Simulation summary

H6AlO4I in C2/c, S substituting for I, 1 in 4 by r2SCAN -> substitutional energy 2.50 eV
half-Heusler LiGaSi, (110)-oriented surface, 22.6 Å thick by HSE06 (remark: doubtful: it includes the strain energy of another functional's geometry) -> surface formation energy 0.91 J m-2
monoclinic Ba2GaSnAs in P2_1/m by PET-MAD-S 1.6 (machine-learned potential) -> VRH shear modulus G 15.59 GPa, Hill-averaged Young's modulus 39.60 GPa, Voigt-Reuss-Hill Poisson ratio ν_VRH 0.270, polycrystalline longitudinal elastic wave velocity v_l 3.163 km/s, polycrystalline shear wave velocity 1.774 km/s, Debye temperature Θ_D from the average sound velocity 177.9 K
monoclinic K2N2F in C2/m, (010)-oriented surface, 7.6 Å thick by PBEsol -> electron work function 1.22 eV
Cs3RbKNaAs2 in P3m1 by HSE06 -> calculated E_gap 0.51 eV
trigonal TlMnVCl6 in P312, neutral interstitial copper, 27-atom simulation cell, with respect to the elemental phases by MACE-MPA-0 (machine-learned potential) -> E_f 0.72 eV
tetragonal Ir4Zn3Si in I4/mmm, copper-on-zinc substitution (14-fold site), substituted fraction x = 1/12 by PBEsol -> substitutional energy 0.90 eV
BaMoF6, (11-20) film, about 11 Å thick (on the ordered crystal's own axes) by HSE06 -> electron affinity χ 5.89 eV
PtPd3Bi8 in R-3, (0001) surface, 7.8 Å film by PBEsol (remark: doubtful) -> DOS within ~0.2 eV of E_F 0.415 states/eV per atom
Sr2ZnPBi in P21/m by PBEsol -> lowest q = 0 optical phonon frequency ν_opt (minus sign if imaginary) 38.40 cm⁻¹
monoclinic AlBAs2 in Cm, germanium-on-boron substitution (site 3 of 3), substituted fraction x = 1/8 by optB86b-vdW -> calculated HOMO-LUMO energy gap ΔE_HL 0.000 eV
VNiGe in P21/m, (010) surface, 8.1 Å film by r2SCAN -> surface formation energy 2.11 J m-2
monoclinic Sr2ZnAsBi in P2_1/m, neutral antisite zinc on the strontium sublattice (3-fold site), 30-atom simulation cell, with respect to the elemental phases by MACE-MPA-0 (machine-learned potential) -> E_f 2.24 eV
tetragonal SrPt3Ga4 in P4/mmm, nickel-on-platinum substitution (5-fold site), 16.7% Ni-doped by r2SCAN+SOC -> DOS within ~0.4 eV of E_F 0.445 states/eV per atom
rhombohedral Pb4SnS4Te in R3m, (11-20)-oriented surface, 6.3 Å thick by r2SCAN (remark: doubtful: the cells may differ in a second way, such as a distortion that only some of them made, so their differences needn't come from the stated change) -> calculated E_gap 0.78 eV
monoclinic ordered In0.25Al0.75P0.5As0.5 in Pm, neutral aluminum vacancy (site 2 of 3), supercell size: 32 atoms by r2SCAN -> average displacement of first-nearest-neighbor atoms away from the defect site -0.228 Å, maximum host-atom displacement Δr_max 0.778 Å
monoclinic AlTaS4 in P2/m by r2SCAN+D3(BJ) -> lattice constant a 6.020 Å, cell parameter along the b axis 3.426 Å, c-axis length 6.219 Å, crystal density 4.606 g cm⁻³, mean distance to the closest neighbouring atom 2.408 Å, average distance from S to its 3 nearest neighbors 2.430 Å
monoclinic SnSSe in C2/c, atomically thin sheet, 2L by rVV10 -> electron affinity χ 5.56 eV
tetragonal SiSe2 in P-4m2, atomically thin sheet, 3L by HSE06+D3 -> calculated E_gap 2.01 eV; vs expt.: bulk SiSe2 (phase not stated): band gap 2.4 eV
monoclinic ordered PbS0.2Se0.4Te0.4 in C2/m by PBEsol (remark: doubtful: it relaxed to a cell whose proportions differ from the given one's by over 8%) -> m_h* (harmonic average over directions) 0.113 mₑ, VRH shear modulus G 29.00 GPa, Hill-averaged Young's modulus 73.12 GPa, elastic constant C11 88.09 GPa, elastic constant C12 25.82 GPa
TaOsSb, (110)-oriented film, thickness ≈ 13 Å, indices referred to the ordered cell, Bi substituted for the outermost Sb by BLYP -> DOS within ~0.2 eV of E_F 0.244 states/eV per atom
tetragonal SrPdZnGa2 in I-4m2 by r2SCAN -> DOS within ~0.2 eV of E_F 0.499 states/eV per atom
InAl5N3As3 in Cm, P substituting for As (site 2 of 3), 1 in 9 by r2SCAN -> substitutional energy -0.45 eV
tetragonal Ti2W in I4/mmm, (110)-oriented surface, 13.5 Å thick by PBEsol -> DOS within ~0.2 eV of E_F 1.599 states/eV per atom
triclinic ordered TiMo4Ge1.5Si1.5 in P1 by r2SCAN -> DOS within ~0.4 eV of E_F 0.552 states/eV per atom
AlGaBi2S4 in C2/m by PBEsol -> cell volume per atom 21.9 Å^3/atom
orthorhombic SrN6 in Fddd, (010)-oriented surface, 8.6 Å thick by TPSS -> VBM depth below vacuum 5.54 eV
Ti8N3O in C2/m, C substituting for N (site 1 of 2), 1 in 9 by PBEsol -> substitutional energy 2.19 eV
TaMo4CN4 in P3m1, neutral Ta-on-Mo antisite (site 1 of 4), 40-atom cell by r2SCAN -> DOS within ~0.4 eV of E_F 0.373 states/eV per atom
NbCoCuIn in F-43m, (110) surface, 8.7 Å film by r2SCAN -> electron work function 4.46 eV
Mn2Fe5Co in P-6m2 by PBEsol (remark: doubtful) -> highest spin moment of any atom 0.185 μB
tetragonal Sr2Zr2Sb2OF2 in I4/mmm, (100)-oriented surface, 8.6 Å thick by r2SCAN -> mean distance to the closest neighbouring atom 2.415 Å, geometric slab thickness excluding atomic radii 7.323 Å, shortest interatomic contact 2.084 Å